compound	space group	system	theory	remark	result
Mo<sub>4</sub>W<sub>4</sub>Si<sub>12</sub>GeC<sub>19</sub>	R3m, no. 160	-	r2SCAN+SOC	-	density of states within about 0.4 eV of the Fermi energy 0.359 states/eV per atom
Mn<sub>5</sub>Te<sub>6</sub>	R-3, no. 148	-	PBEsol+DMFT	-	largest local d moment surviving at long times in the paramagnet 3.412 μ_B; max. d-shell μ<sub>inst</sub> 3.584 μ_B
CoCu2	I4/mmm	(001) surface, 11.0 Å film	r2SCAN	-	net spin moment 0.61 μB per atom
WCoMg<sub>2</sub>O<sub>6</sub>	R3, no. 146	substitutional Ni impurity at the Mg site (site 1 of 2), 1/8 substitution	r2SCAN+rVV10	-	total magnetic moment per cell 14 μ_B; max. atomic spin moment m<sub>s</sub> 2.586 μ_B
Mg2Mo3O8	P63mc	In substituting for Mo, 1 in 6	PBEsol	doubtful: the reference from which the result counts may be unsound	energy of substitution 2.87 eV
(10-10)-oriented Cu<sub>2</sub>CaGe surface	P6<sub>3</sub>/mmc, no. 194	10.7 Å slab	OFR2	doubtful: it includes the strain energy of another functional's geometry	E<sub>surf</sub> 1.31 J/m2
Ni<sub>5</sub>Pd<sub>2</sub>Co<sub>2</sub>	C2/m, no. 12	-	HSE06	doubtful: it relaxed to a cell whose proportions differ from the given one's by over 8%	theoretical band gap 0.00 eV
LaIrIn2	Cmcm	(001) surface, 4.1 Å film	PBEsol	-	E<sub>vac</sub> − E<sub>F</sub> 3.85 eV
AgGaGeSe4	I-4	neutral Ag vacancy, 56-atom cell, from the pure elements	PBEsol	-	energy of formation 1.08 eV
(010)-oriented NbBiBa<sub>2</sub>O<sub>6</sub> surface	C2/m, no. 12	9.0 Å slab	HISS	doubtful: it includes the strain energy of another functional's geometry	E<sub>surf</sub> 0.80 J/m2
Fe<sub>2</sub>ZrBa<sub>3</sub>O<sub>9</sub>	P-3m1, no. 164	-	WC	doubtful: the moment doesn't fit the electron count, so bands are partly filled on this k-mesh	max. atomic spin moment m<sub>s</sub> 3.198 μ_B
Ni<sub>5</sub>Fe<sub>4</sub>Mn	P4/m, no. 83	-	r2SCAN	-	unit cell dimension a 5.730 Å; lattice parameter c 3.475 Å; mass per unit volume 8.322 g/cm3; average distance from each atom to its closest neighbor 2.470 Å; minimum distance between any two atoms 2.460 Å
La2InGe	Amm2	(010) surface, 6.9 Å film	HSE06	-	theoretical band gap 0.00 eV
(10-10)-oriented NiMnSe<sub>2</sub> surface	P-3m1, no. 164	12.6 Å slab	HSE06	doubtful	net spin moment 0.75 μB per atom
(010)-oriented GaPd<sub>2</sub>Pt<sub>3</sub> surface	C2/m, no. 12	8.4 Å slab	HSE06	-	theoretical band gap 0.00 eV
(0001)-oriented WCa<sub>3</sub>N<sub>3</sub> surface	P6<sub>3</sub>/m, no. 176	10.0 Å slab	N12	doubtful: it includes the strain energy of another functional's geometry	E<sub>surf</sub> 0.60 J/m2
(101)-oriented In<sub>4</sub>CuAu surface	P4/mmm, no. 123	11.1 Å slab	HSE06	-	theoretical band gap 0.00 eV
Ti<sub>2</sub>PSb	P6<sub>3</sub>/mmc, no. 194	substitutional Cd impurity at the Sb site, with 25% cadmium	HISS+SOC	-	density of states within about 0.4 eV of the Fermi energy 0.371 states/eV per atom
Al<sub>2</sub>MoTa<sub>2</sub>W<sub>3</sub>	Pm, no. 6	-	r2SCAN	-	volume per atom 15.9 Å³/atom
VMnFeGa	F-43m	(110) surface, 8.0 Å film	BEEF-vdW	doubtful	density of states within about 0.2 eV of the Fermi energy 0.920 states/eV per atom; spin polarization P close to the Fermi level -30.45 %; max. atomic spin moment m<sub>s</sub> 3.502 μ_B
RbTl2InBr4	P2/m	neutral In vacancy, 32-atom cell, from the pure elements	PBEsol	-	energy of formation 0.76 eV
Sr<sub>5</sub>O<sub>4</sub>	I4/m, no. 87	substitutional W impurity at the Sr site (5-fold site), 1/20 substitution	HSE06	-	theoretical largest energy gap near the Fermi level 0.518 eV; theoretical gap between the highest occupied and lowest unoccupied levels 0.518 eV; total magnetic moment per cell 3.999 μ_B
GaYN<sub>2</sub>	P3<sub>1</sub>21, no. 152	-	WC	-	theoretical band gap 2.78 eV
(100)-oriented Mn<sub>4</sub>YSi<sub>2</sub> surface	Cmmm, no. 65	9.6 Å slab	optB88-vdW	-	E<sub>vac</sub> − E<sub>F</sub> 4.26 eV